- BHOH* → BOH* + H* on Mo(110): rev-vdW-DF2 B-H bond length in the transition state (breaking bond) 1.71 Å, abs(ν_imag) at the TS, rigid slab 500 1/cm, net Bader charge of the adsorbate at the transition state -0.62 e, ΔE_ZPE‡ for the forward reaction -0.09 eV